{"formula": "trirutile-type MgO6Ta2", "case": "-4.5% biaxial strain in the (001) plane, other dimensions held", "xc": "LDA", "hole mass (harmonic mean over directions) [m_e]": 1.681}
{"formula": "MoH3F3", "sg": "R3m", "case": "at 8 GPa", "xc": "r²SCAN+D3(BJ)", "hole mass (harmonic mean over directions) [m_e]": 1.560}
{"formula": "CsKSeTe", "sg": "P3m1, No. 156", "case": "+2.4% uniaxial strain along [11-20], other dimensions held", "xc": "mTASK", "hole mass (harmonic mean over directions) [m_e]": 2.881}
{"formula": "Cs3KRb2O6", "sg": "Imm2", "xc": "GGA-PBEsol", "hole mass (harmonic mean over directions) [m_e]": 1.907}